- H8AsPF2 in Cm: DFT (LDA) (remark: doubtful: it includes the strain energy of another functional's geometry) H₄PF–H₄AsF mixing energy (P63mc endmembers as reference) 0.263 meV atom⁻¹